Simulation summary

InB2N3 (P63/m) (at 1 GPa) was studied in r2SCAN+rVV10, where its atomic volume equals 11 Å3/atom. YGeNO2 (I212121) was studied in MACE-MPA-0 (machine-learned potential), where its incompressibility equals 175 GPa. VTiSTe$_{3}$ (P3m1, no. 156) was studied in optB86b-vdW, where its magnetic moment per atom equals 0.2 μB per atom. NbNa$_{2}$Br$_{4}$I$_{2}$ (I4/mmm, no. 139) was studied in PET-OMat-S (machine-learned potential), where its formation enthalpy equals -1.1 eV atom⁻¹. Within HSE06+D3, InSH (Pm) (+1% uniaxial strain along [001]) is found to have an atomic volume of 23 Å3/atom. Within PBEsol+DMFT, Rh$_{2}$FeS$_{4}$ (P$\bar{1}$, no. 2) (+1% uniaxial strain along [001]) is found to have a maximum dynamically screened moment of a d shell in the paramagnetic state of 0.858 μB, an instantaneous d-shell moment (maximum over sites) of 1.769 μB and a mass enhancement m*/m of 2.015. Within DFT-LDA, Y2AlCo3 (R-3m) is found to have an atomic volume of 15 Å3/atom. Zn$_{2}$NbGe (P4/mmm, no. 123) was studied in optB88-vdW, where its D(E) averaged from about 0.2 eV below to about 0.2 eV above E$_{F}$ equals 0.594 states/eV per atom and its mean Fermi speed equals 5.217 10⁵ m/s. HgAu$_{2}$SiSe$_{4}$ (I$\bar{4}$2m, no. 121) was studied in WC, where its atomic volume equals 25 Å3/atom. TiZrGe$_{2}$Se$_{2}$ (P4mm, no. 99) was studied in DFT (PBEsol), where its lowest zone-center optical phonon frequency (negative if imaginary) equals 110.4 cm-1. Within hybrid DFT (HSE06), YPt2B2C (I4/mmm) is found to have a second-order elastic constant C$_{33}$ of 414.1 GPa, a second-order elastic constant C$_{44}$ of 70.11 GPa, a ν (Hill average) of 0.304, a longitudinal wave speed c$_{L}$ in a polycrystal of 5.626 km/s, a polycrystalline shear wave velocity of 2.984 km/s and a Debye temperature from elastic wave velocities of 425.2 K. In$_{3}$AgAs$_{2}$S$_{2}$ (P$\bar{4}$m2, no. 115) was studied in DFT-LDA (remark: without LO-TO splitting), where its highest-frequency Γ mode without LO–TO splitting equals 290 cm-1. Within MACE-MPA-0 (machine-learned potential), CaAuIn3 (I4mm) (remark: without LO-TO splitting) is found to have a highest-frequency Γ mode without LO–TO splitting of 161 cm-1. ZrBi$_{2}$Ag$_{2}$O$_{4}$Se$_{2}$ (I4/mmm, no. 139) (-1.5% biaxial strain in the (001) plane) was studied in DFT (PBEsol), where its theoretical minimum direct band gap equals 1.066 eV. MoP$_{2}$ (Cmc2$_{1}$, no. 36) (+1.6% biaxial strain in the (001) plane, other dimensions held) was studied in SG4, where its D(E) averaged from about 0.2 eV below to about 0.2 eV above E$_{F}$ equals 0.178 states/eV per atom, its ΔE vs. the undeformed cell equals 10.43 meV atom⁻¹ and its average in-plane stress (tensile positive) equals 7.275 GPa. Within DFT-LDA, C$_{7}$H$_{10}$O$_{5}$ (P2$_{1}$, no. 4) is found to have an average electron effective mass of 3.71 m_e. Within CHGNet 0.3.0 (machine-learned potential), A15 AuTa$_{3}$ (Pm$\bar{3}$n, no. 223) (+2.4% uniaxial strain along [110]) is found to have a ΔE vs. the undeformed cell of 3.213 meV atom⁻¹ and a uniaxial stress (tension positive) of 2.388 GPa. Within PET-MAD-S 1.6 (machine-learned potential), Mo$_{5}$Ta$_{2}$Ti (I4/mmm, no. 139) (+0.8% uniaxial strain along [110]) is found to have an atomic volume of 16 Å3/atom. POCl3 (Pmn21) (at 4.5 GPa) was studied in B3LYP, where its theoretical bandgap equals 6.7 eV. Within r2SCAN+SOC, Cu$_{4}$Y$_{2}$As$_{5}$ (I4/mmm, no. 139) is found to have a D(E) averaged from about 0.4 eV below to about 0.4 eV above E$_{F}$ of 0.300 states/eV per atom. Si$_{3}$Ge$_{5}$ (R3m, no. 160) (+3% biaxial strain in the (0001) plane, other dimensions held) was studied in DFT (r2SCAN), where its ΔE vs. the undeformed cell equals 23.27 meV atom⁻¹ and its average in-plane stress (tensile positive) equals 5.493 GPa. SnMoS2Te2 (P-6m2) was studied in rev-vdW-DF2 (remark: without LO-TO splitting), where its highest-frequency Γ mode without LO–TO splitting equals 328 cm-1. SnNiTh$_{2}$N$_{2}$As$_{2}$ (P$\bar{4}$m2, no. 115) was studied in DFT (r2SCAN), where its theoretical bandgap equals 0.0 eV. Within MACE-MPA-0 (machine-learned potential), Cd$_{2}$YbP$_{2}$ (P$\bar{3}$m1, no. 164) is found to have a formation enthalpy of -0.6 eV atom⁻¹. Within SevenNet-l3i5 (machine-learned potential), AlZn$_{2}$LiSe$_{4}$ (I$\bar{4}$, no. 82) is found to have a VRH shear modulus G of 19.05 GPa, an E$_{VRH}$ of 50.38 GPa, a second-order elastic constant C$_{11}$ of 62.22 GPa, a second-order elastic constant C$_{12}$ of 40.46 GPa, a second-order elastic constant C$_{13}$ of 39.09 GPa and a second-order elastic constant C$_{33}$ of 64.40 GPa. Within DFT (PBEsol), Zn$_{4}$S$_{2}$SeTe (P3m1, no. 156) is found to have an atomic volume of 22 Å3/atom. CaLiP (P63/mmc) was studied in DFT (r2SCAN), where its average electron effective mass equals 0.52 m_e. SbB$_{3}$N$_{4}$ (Cm, no. 8) was studied in rev-vdW-DF2, where its VRH shear modulus G equals 43.51 GPa, its E$_{VRH}$ equals 108.6 GPa, its ν (Hill average) equals 0.248, its longitudinal wave speed c$_{L}$ in a polycrystal equals 5.853 km/s, its polycrystalline shear wave velocity equals 3.389 km/s and its Debye temperature from elastic wave velocities equals 495.9 K. Within DFT (PBEsol), PtCo$_{2}$Hf$_{2}$ (P4/mbm, no. 127) is found to have a lowest zone-center optical phonon frequency (negative if imaginary) of 58.76 cm-1. Within GW (G₀W₀@HSE06), Ca5Bi2O2 (P4/mmm) (+3.6% biaxial strain in the (001) plane) is found to have an onset energy of strong light absorption (abs. coeff. 10/μm) of 2.743 eV, a reflectivity R(λ = 589 nm) of 23.17 %, a RI at 589 nm of 2.856, an extinction coefficient at 589 nm of 0.000, a RI at 193 nm of 1.390 and an extinction coefficient at 193 nm of 2.240. Pb2BO3Br (P321) was studied in MACE-MPA-0 (machine-learned potential), where its incompressibility equals 31 GPa. Within r2SCAN+rVV10, SnGeSeTe (R3m, no. 160) (+2% uniaxial strain along [0001]) is found to have a theoretical bandgap of 0.2 eV.